First-principles data

| crystal | space group | functional | computed band gap E_g [eV] |
|---|---|---|---|
| RbMn₂AlO₆ | P-31c, No. 163 | HSE06 | 4.16 |